Computed values

When BaMgMo3O8 (P63mc) (temperature: 300) is calculated with r2SCAN+U, the c-axis lattice thermal conductivity at 300 K from the Boltzmann transport equation with r2SCAN+U is 3.46 W/m-K.
When LiCu3H4 (No. 121) is calculated with an optimally tuned hybrid (PBE-based, with a spin-orbit correction), the computed lowest direct band gap minus fundamental band gap from the optimally tuned hybrid is 0.91 eV.
We ran Boltzmann equation in PET-MAD, on a structure that the potential relaxed and DFT didn't on PbTe (No. 194) (temperature: 300) and found that its mean frequency-normalised phonon linewidth at 300 K from MLIP-based Boltzmann transport is 12.28 %.
We ran PBEsol on ScTi2N3 (No. 71) and found that its compression modulus is 270 GPa.
We ran r2SCAN on LiNbO3-type ZnTiO3 (No. 161) and found that its compression modulus is 195 GPa.
When Tl2MgNiAl4F18 (No. 2) is calculated with r2SCAN, the shear modulus μ is 48 GPa and the E-modulus is 113 GPa.
We ran r2SCAN+rVV10 on the (10-1) face of Cu2In2Te3I2 (No. 5) and found that its VBM depth below vacuum is 5.22 eV.
We ran r2SCAN, with independent particles on Ag2Pd3O9 (No. 71) (gap: HSE06, wavelength: 365, period: 100, width: 30, height: 150) and found that its 365 nm refractive index (RI) of the film is 2.71 and its imaginary part of the film's refractive index at 365 nm is 2.91.
We ran r2SCAN+rVV10 on LiScAl2 (No. 225) and found that its compression modulus is 61 GPa.
When MgZn2As2 (No. 142) (temperature: 300) is calculated with r2SCAN+rVV10, the largest principal value of the r2SCAN BTE lattice thermal conductivity tensor at 300 K is 1.79 W/m-K, the r2SCAN-BTE orientationally averaged lattice thermal conductivity at 300 K in the isotopically pure limit is 1.70 W/m-K, the four-phonon scattering rate of heat-carrying phonons normalized to their total rate at 300 K (Boltzmann equation, r2SCAN functional) is 8.5 %, the mean free path above which phonons carry half of the heat at 300 K (Boltzmann transport, r²SCAN) is 67.7 nm, the κ_lat along the a axis at 300 K from the phonon Boltzmann equation in r2SCAN is 1.79 W/m-K and the lattice thermal cond. κ_latt ∥ b (T = 300 K, r2SCAN, Boltzmann eq.) is 1.79 W/m-K.
We ran r2SCAN on NaBaAg (No. 63) and found that its atomic volume is 37.7 Å3/atom.
We ran isotropic Eliashberg theory in PBEsol on Mg2TiB6 (No. 191) and found that its superconducting transition temperature from isotropic Eliashberg theory is 0.6 K.
When HfW2Be2C4 (No. 164) is calculated with HSE06, the magnetic moment is 0.00 Bohr magnetons per atom.
We ran AMSET (on r2SCAN's bands) on BeIrSbS2 (No. 29) (wavelength: 430, thickness: 500, diameter: 20, bias: 1.2, gap: HSE06, bands: semilocal) and found that its photodiode electron mobility μn is 107.0 cm²/(V s) and its photodiode hole mobility μh is 66.0 cm²/(V s).
When Dy9S8F11 (No. 12) is calculated with r2SCAN+rVV10 (remark: 4f moments left out), the magnetic moment is 0.00 Bohr magnetons per atom.
When Zr2AlN (No. 194) (spin-orbit: if heavy) is calculated with r2SCAN, the r2SCAN resistivity of a square wire of width 8 nm at 300 K, including any spin-orbit correction is 37.7 μΩ-cm.
We ran HSE06 on Si5C2N4 (No. 157) (temperature: 300, grain: 20) and found that its c-axis κl at T = 300 K obtained by solving the BTE at the HSE06 level is 228.08 W/m-K.
We ran r2SCAN, from the Fermi surface on KTa2RuTe3 (No. 6) and found that its ⟨ωp⟩ is 1.59 eV.
When CaCu2Al (Pna21) is calculated with PBEsol, the compression modulus is 78 GPa.
We ran HSE06 on GaN (No. 156) and found that its computed minimum direct band gap is 2.11 eV, its density ρ is 6.02 g/cm³ and its decomposition energy ΔEd (compound minus competing phases) is 172 meV/atom. In the lab, GaN (2H, P63mc) shows a band gap of 3.39 eV (direct). In the lab, GaN (P63mc) shows a density of 6.1 g/cm³ (298 K).
When HoNiC2 (No. 38) is calculated with PBEsol, the 300 K nanowire resistivity for a square cross section 8 nm on a side is 45.5 μΩ-cm.
When LaScNi2Bi2 (No. 115) (temperature: 300, bands: hse06, doping: 20) is calculated with r2SCAN's bands fitted to HSE06's (with spin-orbit coupling), the signed HSE06+SOC energy gap of the underlying bands (negative = overlap) is 0.19 eV.
We ran perturbation theory (r2SCAN) on Ca3Zn3Sb4 (No. 220) (temperature: 300, bands: hse06, carriers: electrons, doping: 19) and found that its electronic dielectric constant supplied to AMSET is 19.0.
We ran r2SCAN on the (101) face of T1-Mo5Si3 and found that its WF is 4.43 eV.